At the optB86b-vdW level, a bilayer of α-In2Se3 (fourfold side down) on α-In2Se3 (fourfold side up) in AcBbA AbBcA stacking (at -2% biaxial strain, sites lettered from the bottom, anions in capitals) (remark: not checked against measurements; a layer's own planes slip at some shifts, so it may keep its form only by symmetry; sensitive to the choice of valence shells) shows a total energy with respect to the AcBbA BcCaB configuration of 87.76 meV per unit cell and an interlayer spacing d (between the facing atomic planes) of 3.779 Å. At the r2SCAN level, the Li$_{\mathrm{Al}}$-C$_{\mathrm{N}}$ complex in 2H-AlN (in its lowest form at each charge) (remark: the pair may not be bound; not checked against measurements) shows a lowest eigenvalue of the elastic dipole tensor in charge state -3, with the Fermi level at the VBM (positive for lattice expansion) of -11.5 eV, an elastic dipole P$_{mid}$ (intermediate eigenvalue, positive for outward expansion of the crystal), charge -3, E$_{F}$ = VBM of 27.1 eV and a highest elastic dipole principal value for the defect with charge -3, Fermi level at the top of the valence band (expansion positive) of 27.1 eV.